Simulation summary

Zn2HgAsI3 (Pm, #6), (010)-plane biaxial strain: +2.4% by DFT-r2SCAN → lowest optical phonon at the zone centre (negative if imaginary) 24.01 cm⁻¹
TiPtSSe3 (P3m1, #156) by rVV10 → density of states within about 0.2 eV of the Fermi level 0.370 states/eV per atom, shear modulus (Hill average) 23.60 GPa, Young's modulus (Hill average) 59.81 GPa, elastic constant C11 123.2 GPa, elastic constant C12 39.07 GPa, elastic constant C13 22.89 GPa